Within HSE06 ΔSCF on r2SCAN+rVV10 geometries, a Cl atom (bonded to Nb; Cl-Nb 2.33 Å) of intact adsorbed NbCl5 on hydroxylated monoclinic HfO2(-111), with 2.3 terminal OH and 2.3 bridging OH per nm² (coverage 0.76 per nm²) (remark: its lab check passed, but had no case like this; a bond of the surface opens) is found to have a Cl 2p3/2 binding energy (referenced to the vacuum level of the adsorbate-free surface, calibrated to one measured line) of 203.64 eV.
A Cl atom (in Cl3Mo; bonded to Mo; accepting an H bond from O; one of 3 alike) of the adsorbed product of the step O-H* + O-MoCl4* → (O)2MoCl3* + HCl (earlier: MoCl5 binds at O-H and loses Cl as HCl) on amorphous SiO2 with 4.1 OH per nm² (coverage 0.69 per nm²) was studied in HSE06 ΔSCF on r2SCAN+rVV10 geometries (remark: its lab check passed, but had no case like this; one small patch, and a learned potential made the glass; the surface is metastable, as it has a lower form; the product may have lower forms), where its Cl 2p3/2 binding energy (referenced to the vacuum level of the adsorbate-free surface, calibrated to one measured line) equals 204.96 eV.
A Cl atom (bonded to Hf; one of 4 alike) of intact adsorbed HfCl4 on β-Si3N4(0001) with 6.0 Si-H and 6.0 NH per nm² (areal coverage of 0.67 per square nanometer) was studied in PBEsol ΔSCF on r2SCAN+rVV10 geometries (remark: its lab check passed, but had no case like this), where its Cl 2p3/2 binding energy (referenced to the vacuum level of the adsorbate-free surface, calibrated to one measured line) equals 204.37 eV.
A Cl atom (bonded to Ga, and to Ir of the surface) of intact adsorbed GaCl3 on 0.25 ML O(fcc)/Ir(111)-(2×2) (areal coverage of 0.98 per square nanometer) was studied in PBEsol ΔSCF on r2SCAN+rVV10 geometries (remark: its lab check passed, but had no case like this; at best metastable, as a reacted form is lower), where its Cl 2p3/2 BE (vs. EF, one-point calibration to experiment) equals 198.58 eV.